{"formula": "ordered In₀.₅Al₀.₅P₀.₅Sb₀.₅", "sg": "Pmm2", "case": "under biaxial strain of +1.5% in the (010) plane, other dimensions fixed", "xc": "PBE+D3(BJ)", "calculated E_g^dir [eV]": 0.227}
{"formula": "ordered HgS₀.₂₅Se₀.₇₅", "sg": "P3m1", "case": "under biaxial strain of +2.4% in the (0001) plane, other dimensions fixed", "xc": "PBEsol", "energy relative to the unstrained structure [meV per atom]": 11.23, "mean in-plane stress σ_∥ (positive = tensile) [GPa]": 2.569}
{"formula": "WTaS₄", "case": "nanosheet", "xc": "PBE", "lowest zone-center optical phonon frequency (negative if imaginary) [1/cm]": 115.5}
{"formula": "ScYSi₂O₇", "sg": "C2", "case": "biaxially strained by +3.6% in the (001) plane", "xc": "PBEsol", "energy relative to the unstrained structure [meV per atom]": 20.64, "mean in-plane stress σ_∥ (positive = tensile) [GPa]": 7.426}